Computed values

r²SCAN+rVV10 gives P6/mmm BaAg5(11-21) on Fm-3m HfB12(100) a work of separation of 1.99 J/m², a shortest film–substrate distance of 2.29 Å and a ΔΦ (BaAg<sub>5</sub> relative to HfB<sub>12</sub>) of -1.44 eV.
r²SCAN+rVV10 predicts that hexagonal BN(0001)/cubic GaP(110) has a work of separation of 0.262 J/m², a shortest film–substrate distance of 3.40 Å and an interfacial dipole of -0.240 eV.
r²SCAN+rVV10 predicts that Fe(110) on a SnO<sub>2</sub>(110) substrate (remark: this method failed a lab check: a work of adhesion's change between two substrates) has a work of separation of 2.40 J/m², a work of adhesion (capped at twice the metal surface energy) of 2.40 J/m² and a Young contact angle θ<sub>Y</sub> of 99.0 deg.
r²SCAN+rVV10 predicts that zinc-blende ZnTe(110)/hexagonal Ba<sub>4</sub>Ta<sub>2</sub>O<sub>9</sub>(0001), lattice match 2 has a work of separation of 0.639 J/m², a shortest film–substrate distance of 1.95 Å and an interfacial dipole of 2.61 eV.
r²SCAN+rVV10 gives cubic TiCoSb(110)/half-Heusler YPtSb(110) a work of separation of 1.97 J/m², a shortest film–substrate distance of 2.67 Å and an interfacial dipole of 0.395 eV.
r²SCAN+rVV10 predicts that orthorhombic BaZnF<sub>4</sub>(110)/cubic SrTiO<sub>3</sub>(110) has a work of separation of 1.29 J/m², a shortest film–substrate distance of 2.08 Å and an interfacial dipole of 0.0657 eV.
r²SCAN+rVV10 predicts that fcc Au(111)/orthorhombic YF<sub>3</sub>(010) (remark: this method failed a lab check: work of separation) has a work of separation of 0.382 J/m².
r²SCAN+rVV10 predicts that cubic KNiF<sub>3</sub>(110)/cubic SrTiO<sub>3</sub>(110), lattice match 2 has a work of separation of 2.38 J/m², a shortest film–substrate distance of 1.95 Å and an interfacial dipole of 0.153 eV.
r²SCAN+rVV10 predicts that Fm-3m NaCl(100) on Cc Cu2SiSe3(010), fit 2 has a work of separation of 0.264 J/m², a shortest film–substrate distance of 2.20 Å and an interfacial dipole of -0.853 eV.
r²SCAN+rVV10 predicts that cubic Na<sub>2</sub>S(110)/rhombohedral CdCN<sub>2</sub>(11-20) has a work of separation of 0.724 J/m², a shortest film–substrate distance of 2.39 Å and an interfacial dipole of -0.552 eV.
r²SCAN+rVV10 gives body-centered tetragonal In(101)/cubic ZnSe(110) (remark: this method failed a lab check: work of separation) a work of separation of 0.444 J/m².
r²SCAN+rVV10 gives hexagonal ZnS(10-10) [4H polytype]/orthorhombic Bi<sub>2</sub>O<sub>2</sub>S(011), lattice match 2 a work of separation of 0.685 J/m², a shortest film–substrate distance of 2.02 Å and an interfacial dipole of 1.87 eV.
r²SCAN+rVV10 gives hexagonal Ru(10-10)/cubic NaBr(100) (remark: this method failed a lab check: work of separation) a work of separation of 0.960 J/m².
r²SCAN+rVV10 gives cubic CuBr(110)/cubic Ge(110) a work of separation of 0.996 J/m², a shortest film–substrate distance of 2.28 Å and an interfacial dipole of 0.00575 eV.
r²SCAN+rVV10 predicts that orthorhombic Ru<sub>5</sub>Si<sub>3</sub>(010)/rhombohedral InF<sub>3</sub>(01-12), lattice match 2 (remark: this method failed a lab check: work of separation) has a work of separation of 1.16 J/m².
r²SCAN+rVV10 predicts that cubic NaF(100)/tetragonal Cs<sub>2</sub>HgO<sub>2</sub>(001) has a work of separation of 0.352 J/m², a shortest film–substrate distance of 2.42 Å and an interfacial dipole of 1.74 eV.
r²SCAN+rVV10 predicts that hexagonal GaN(11-20)/monoclinic HfZrO<sub>4</sub>(10-2) [ferroelectric hafnia (210)] has a work of separation of 1.62 J/m², a shortest film–substrate distance of 1.90 Å and an interfacial dipole of 0.699 eV.
r²SCAN+rVV10 predicts that P-3m1 MgCl2(0001) on R-3c IrF3(0001) has a work of separation of 0.208 J/m², a shortest film–substrate distance of 2.40 Å and an interfacial dipole of -2.12 eV.
r²SCAN+rVV10 predicts that P63/mmc Nb4AlC3(0001) on Pna21 MgSiN2(010) (remark: this method failed a lab check: work of separation) has a work of separation of 2.73 J/m².
r²SCAN+rVV10 predicts that fcc Cu(100)/tetragonal MnPd(001) has a work of separation of 3.04 J/m², a shortest film–substrate distance of 2.41 Å and a ΔΦ (Cu relative to MnPd) of -0.0333 eV.
r²SCAN+rVV10 gives Pnma CaZrO3(001) on Amm2 KNbO3(010), fit 2 a work of separation of 2.46 J/m², a shortest film–substrate distance of 2.05 Å and an interfacial dipole of -0.461 eV.
r²SCAN+rVV10 predicts that cubic SrS(100)/rhombohedral Sb<sub>2</sub>Te<sub>3</sub>(0001) has a work of separation of 0.320 J/m², a shortest film–substrate distance of 3.50 Å and an interfacial dipole of -0.371 eV.
r²SCAN+rVV10 predicts that cubic BaZrO<sub>3</sub>(110)/orthorhombic LaYO<sub>3</sub>(100) has a work of separation of 2.73 J/m², a shortest film–substrate distance of 2.11 Å and an interfacial dipole of 0.422 eV.
r²SCAN+rVV10 gives cubic SrF<sub>2</sub>(111)/monoclinic Bi<sub>2</sub>Se<sub>3</sub>O<sub>10</sub>(100) a work of separation of 0.462 J/m², a shortest film–substrate distance of 2.05 Å and an interfacial dipole of -0.860 eV.
r²SCAN+rVV10 predicts that I41/a SrMoO4(001) on Fd-3m Ge(100) has a work of separation of 0.665 J/m², a shortest film–substrate distance of 1.99 Å and an interfacial dipole of -1.28 eV.
r²SCAN+rVV10 predicts that fcc Cu(110)/cubic BaSnO<sub>3</sub>(110), lattice match 2 (remark: this method failed a lab check: work of separation) has a work of separation of 1.78 J/m².
r²SCAN+rVV10 predicts that orthorhombic YAlO<sub>3</sub>(110)/rhombohedral CdCl<sub>2</sub>(0001) has a work of separation of 0.287 J/m², a shortest film–substrate distance of 2.88 Å and an interfacial dipole of 0.328 eV.
r²SCAN+rVV10 gives cubic ScS(100)/trigonal PtSe<sub>2</sub>(0001) a work of separation of 0.799 J/m², a shortest film–substrate distance of 2.66 Å and a ΔΦ (ScS relative to PtSe<sub>2</sub>) of -2.10 eV.
r²SCAN+rVV10 gives hexagonal PbI<sub>2</sub>(0001) [4H polytype]/hexagonal MoSe<sub>2</sub>(0001) a work of separation of 0.230 J/m², a shortest film–substrate distance of 3.75 Å and an interfacial dipole of -0.0562 eV.
r²SCAN+rVV10 predicts that cubic KMgF<sub>3</sub>(100)/cubic CaO(100) has a work of separation of 0.594 J/m², a shortest film–substrate distance of 2.02 Å and an interfacial dipole of 0.352 eV.
r²SCAN+rVV10 predicts that fcc Rh(111)/cubic Co<sub>2</sub>MnGa(111) has a work of separation of 4.84 J/m², a shortest film–substrate distance of 2.42 Å and a ΔΦ (Rh relative to Co<sub>2</sub>MnGa) of 1.05 eV.
r²SCAN+rVV10 predicts that tetragonal TiAl<sub>3</sub>(112)/hexagonal AlN(11-20) (remark: this method failed a lab check: work of separation) has a work of separation of 2.41 J/m².